Calculated properties

Crystal	System	Theory	Smallest eigenvalue of the on-site force-constant matrix of K [eV/Å²]	on-site force constant of K along the intermediate principal axis [eV/Å²]	on-site IFC of K (stiffest axis) [eV/Å²]
zinc-blende indium phosphide	K replacing In, relaxed off-site K configuration, -2 charge state	HSE06 hybrid DFT	3.0	3.0	5.9